According to MS1, tistarite (dititanium trioxide) has a DOS within ~0.4 eV of EF of 0.367 states/eV per atom.
At the HSE level, the Si(Ga) defect (site 1 of 2) in ordered In0.125Ga0.625Al0.25N [P-42m, #111] (1 in 10) shows a theoretical maximum bandgap in the neighbourhood of the Fermi energy of 2.998 eV and a theoretical gap between the highest occupied and lowest unoccupied levels of 0.000 eV.
At the PET-OMAD-S (machine-learned potential) level, the neutral Va(Nb) defect (next to 12 Nb and 2 V) in VNb7 [I4/mmm, #139] (32-atom cell, V-rich) shows an E_form of 2.67 eV.
According to r2SCAN+SOC, YLaCa2 [P4mm, #99] has a DOS within ~0.2 eV of EF of 1.387 states/eV per atom and a Fermi-surface average of vF of 1.755 10⁵ m/s.
According to HSE, the neutral Va(Ce) defect in Ni2CeP2 [I4/mmm, #139] (25-atom cell) (remark: doubtful: the average over energy may be far from the value at the Fermi level itself, and can even change the other way) has a DOS within ~0.4 eV of EF of 0.387 states/eV per atom.
At the GGA-PBEsol level, the neutral Va(C) defect (next to 4 Ta and 2 Zr) in Ta3ZrC4 [I4/mmm, #139] (32-atom cell, from the pure elements) (remark: doubtful) shows an E_form of 0.78 eV.
According to HSE, the neutral Va(S) defect (next to 1 Cd and 3 Zn) in ZnCd2SSe2 [P3m1, #156] (36-atom cell) has a theoretical maximum bandgap in the neighbourhood of the Fermi energy of 1.676 eV and a theoretical gap between the highest occupied and lowest unoccupied levels of 1.676 eV.
At the vdW-DF3-opt2 level, the (010) face of BiInTe [Pnma, #62] (6.7 Å film) shows an electron affinity of 4.09 eV.